DFT results

When a neutral K vacancy in KNaS (P4/nmm) (24-atom cell, from the pure elements) is calculated with AM05 (remark: doubtful: it includes the strain energy of another functional's geometry), the ΔE<sub>f</sub> is 2.94 eV.
When the v<sub>F</sub><sup>0</sup> defect (site 6 of 6) in Cs1 F6 Ga1 Sn1 (P1) (27-site supercell, all Δμ = 0 relative to the elemental phases) is calculated with PBEsol, the ΔE<sub>f</sub> is 5.16 eV.
When a neutral Ir vacancy (4-fold site) in SrIr2GaSn (P4/nmm) (30-atom cell, from the pure elements) is calculated with BEEF-vdW (remark: doubtful: it includes the strain energy of another functional's geometry), the ΔE<sub>f</sub> is 0.52 eV.
We ran r²SCAN on a neutral Pd vacancy (site 4 of 4) in Ta2Pd9Ga (P4/mmm) (24-atom cell, from the pure elements) and found that its ΔE<sub>f</sub> is 1.84 eV.
When a neutral Fe vacancy (site 1 of 3) in ScHf2Fe9 (R-3m) (36-atom cell, from the pure elements) is calculated with PET-OMat-S (machine-learned potential), the ΔE<sub>f</sub> is 2.52 eV.
We ran PBEsol on the v<sub>N</sub><sup>0</sup> defect (site 5 of 7) in Al3 Ga3 N7 Sc1 (Cm) (42-site supercell, all Δμ = 0 relative to the elemental phases) and found that its ΔE<sub>f</sub> is 3.96 eV.
We ran LDA on the C<sub>i</sub><sup>0</sup> defect in Al3 Co2 Si1 (Fd-3m) (24-site supercell, all Δμ = 0 relative to the elemental phases) (remark: doubtful: it includes the strain energy of another functional's geometry) and found that its ΔE<sub>f</sub> is 2.55 eV.
When the v<sub>Zr</sub><sup>0</sup> defect (next to 3 C and 3 N) in C2 N5 Zr7 (P-1) (28-site supercell, all Δμ = 0 relative to the elemental phases) is calculated with PBEsol, the ΔE<sub>f</sub> is 5.66 eV.